First-principles data

Task: estimate the GW (G0W0 from PBE) result for Sc2InAlN4 [P2/m] (-0.5% biaxial strain in the (001) plane).
Answer: computed energy band gap 2.54 eV

Task: estimate the HSE06 result for Mn2ZrTiO6 (manganese zirconium titanium oxide) [No. 146] (+3.6% (0001) biaxial strain) (remark: not the ground state).
Answer: computed energy band gap 2.41 eV

Task: estimate the RPBE result for Ta2NbCo9 [P-3m1].
Answer: computed energy band gap 0.00 eV

Task: estimate the mBJ result for PZT 50/50 (Pb2ZrTiO6) [No. 25].
Answer: computed energy band gap 2.88 eV